First-principles data

At the PBE0@PBE level, monoclinic Sr2ZrSnO6 in C2/m, #12 shows a calculated energy band gap of 6.7 eV. At the LDA level, an ultrathin sheet of trigonal Ge2P2Te in P-3m1, #164 (3 layers) (remark: doubtful) shows a cleavage energy E_cl of 0.5 J m-2.